Computed values

Crystal & Space group & Case & Functional & Remark & Result \\
\hline
gas-phase reaction of the precursor Ru(cod)(CO)$_2$ with the co-reactant CH$_3$OH, giving RuH(CH$_3$O)(cod)(CO)$_2$ by oxidative addition & - & cod: 1,5-cyclooctadiene & r2SCAN-D4//ωB97X-D3(BJ) & the same calculation in ωB97M-V missed its lab check on activation energies & activation enthalpy at 298 K (from separated reactants, singlet path) 56.6 kJ/mol \\
hydroxylated rutile SnO2(110), with 4.7 terminal OH and 4.7 bridging OH per nm² & - & Sn atom (in C4H12N2Sn; bonded to 2 N, and to 2 O of the surface) of the adsorbed product of the step O-H* + O-Sn(NMe2)3* → (O)2Sn(NMe2)2* + HNMe2 (earlier: Sn(NMe2)4 binds at O-H and loses NMe2 as HNMe2), coverage 0.78 per nm² & r2SCAN ΔSCF on r2SCAN+rVV10 geometries & not checked against measurements; the product may have lower forms & core-level Sn 3d5/2 binding-energy shift (relative to Sn bonded to 4 N in gaseous Sn(NMe2)4) 0.79 eV; initial-state part of the Sn 3d5/2 shift (relative to Sn bonded to 4 N in gaseous Sn(NMe2)4) 1.62 eV; final-state (screening) part of the Sn 3d5/2 shift (relative to Sn bonded to 4 N in gaseous Sn(NMe2)4) -0.83 eV \\
antimony interstitial in amorphous W$_{39}$Si$_{23}$N$_{38}$ & - & relaxation started from the biggest holes in the network, averaged over sites & r²SCAN & a learned potential made the glass & Bader charge of Sb (at the easiest hop's saddle) 0.33 e; Bader volume of Sb (at the easiest hop's saddle) 21.6 Å³; magnetic moment of Sb (at the easiest hop's saddle) 0 μB; distance from Sb to its nearest atom (at the easiest hop's saddle) 2.40 Å \\
clean 2×1-reconstructed Si(001) surface & - & band of the rock of GeH2 bonded to two Ge (mixed with the wag of H bonded to Ge and Si; one mode per cell) at the reacting site after the step Ge2H6(g) → Ge2H5* + H* (at the two atoms of one dimer (bare Ge and bare Ge)), 2.4 nm² surface cell & r2SCAN+rVV10 & not checked against measurements; the product may have lower forms & infrared intensity (per cell, field normal to the surface) 0.8 km/mol \\
amorphous La$_2$Si$_2$O$_7$ network & - & one N2 molecule, static geometry at the minimum-energy site of one simulation cell, centre 2.28 Å from the closest atom of the guest-free glass, closest contact N···O = 2.63 Å & r2SCAN+rVV10 & a learned potential made the glass; bonds of the glass change & Bader charge of the molecule -0.07 e; bond length in the molecule 1.113 Å; largest displacement of an atom of the glass 1.34 Å; strain energy of the glass 0.40 eV; strain energy that stays once the gas is removed 0.28 eV \\
aqueous W–N bond cleavage by HF and H$_3$O⁺ in the WO$_2$(OH)-NHWO$_2$OH cluster model of an oxidized tungsten nitride surface & - & 3 additional explicit water molecules, 1 M preassociated etchant, incoming ligand binds to the metal first & ωB97M-V/C-PCM//B3LYP-D4 & this method missed its lab check; the metal has fewer neighbors than in many solids, so may react far more easily than its film; the metal may hold too few waters; ωB97M-V's barriers on metals are below measured ones; forms with a further bridge, which can be much lower, were left out & Gibbs energy barrier at 25 °C (largest rise from the reactants or any minimum reached first) 23.3 kJ/mol; log10 of the Eyring rate per bond in s⁻¹ (25 °C, 1 mol/L of preassociated etchant) 8.7 \\
abstraction AlH(CH$_3$)$_2$(g) + O(g) → AlH(CH$_2$)(CH$_3$)(g) + OH(g) & - & - & r2SCAN-D4//ωB97X-D3(BJ) & the same calculation in ωB97M-V missed its lab check on activation energies; the saddle lies below the separated products & activation enthalpy at 298 K (from separated reactants, triplet path) -152.7 kJ/mol \\
H_O in a-InSnO (In:Sn = 1:1) & - & averaged over sites & HISS & a learned potential made the glass; not checked against measurements & reaction energy per H of filling the vacancy from H2 gas (negative if favourable) (charge 0 when empty and +1 when filled, Fermi level at the conduction band minimum) -0.15 eV; reaction energy per H of filling the vacancy from H2 gas (negative if favourable) (charge +2 when empty and +1 when filled, Fermi level at the conduction band minimum) -0.79 eV \\
added nitrogen atom in amorphous W$_2$C & - & one supercell, top saddle on the easiest periodic (endless) path, surrounded by W at 1.88, 1.96, 2.15, 2.16 Å, no zero-point energy & r²SCAN & not checked against measurements; a most stable site has a host atom moved to another place, and a lower one may have been missed; the chain of hops may not join up in DFT; for H in metallic glasses such barriers are mostly above the measured ones; a learned potential made the glass & activation energy of diffusion 2.28 eV \\
HfZrO$_4$ (HZO) & No. 7 & $\mathrm{Ta_{Hf}}$–$\mathrm{N_{O}}$ complex, polar orthorhombic phase, Hf and Zr in alternate (001) planes, charge +1, spin 1/2, on the O site with 2 Hf and 1 Zr at a mean 2.11 Å, about C1 symmetry, nucleus: Hf with 6 O at 2.03 to 2.24 Å and 1 N at 2.25 Å, 2.25 Å from the atom with the most spin & HSE & hardly checked against measurements for such a metal; this charge is never the stable one; the isotropic part lacks core polarization & principal ¹⁷⁷Hf hyperfine value (smallest in size) -14.7 MHz; principal ¹⁷⁷Hf hyperfine value (middle in size) -15.3 MHz; principal ¹⁷⁷Hf hyperfine value (largest in size) -16.7 MHz \\
TiAlN$_2$ & No. 141 & argon trapped by the aluminum vacancy & r²SCAN & not checked against measurements; the small cell strains the interstitial, raising its energy; the lone vacancy reconstructs, with one Ti atom moved from its own site to a site of Al & log10 of the vacancies per host atom needed to trap half of the Ar (100 °C) -72.8; log10 of the vacancies per host atom needed to trap half of the Ar (400 °C) -40.3; log10 of the vacancies per host atom needed to trap half of the Ar (800 °C) -25.3 \\
amorphous In-Ga-Zn-O (In:Ga:Zn = 5:1:3) & - & In atom (bonded to 5 O; 3.79 Å from the defect) at an O vacancy holding one H (charge -1; as H on metal; the missing O was bonded to 4 In; nearest metals In at 1.7 Å, In at 1.8 Å, In at 2.2 Å, In at 2.4 Å and Zn at 3.2 Å) & r²SCAN & not checked against measurements; a learned potential made the glass; it may ionize in a larger cell; metals trap two of the electrons, and in HSE06 such forms are almost never as stable as charge +1; without the cell's charged background, about 0.2 eV higher per unit of positive charge; with the core hole its sign may differ & initial-state In 1s binding-energy shift (relative to its element's mean in the defect-free film) -0.08 eV; initial-state In 1s binding-energy shift (relative to the same atom without the defect) 0.03 eV \\